Simulation summary

When a (110)-oriented Pt5Cu surface (space group C2/m) (d_slab = 10.7 Å) is calculated with r2SCAN meta-GGA, the γ_surf is 1.94 J/m^2.

When a (110)-oriented AlVO4 surface (space group Cmcm) (d_slab = 4.5 Å) is calculated with PET-OMat-S (machine-learned potential), the γ_surf is 0.53 J/m^2.

When the (001) surface of LaAlGe2 (space group Cmcm) (7.1 Å film) is calculated with r2SCAN meta-GGA, the γ_surf is 0.48 J/m^2.

When a (010)-oriented Y3Sc2InN6 surface (space group Cmmm) (d_slab = 21.3 Å) is calculated with DFT-LDA (remark: doubtful: it includes the strain energy of another functional's geometry), the γ_surf is 1.35 J/m^2.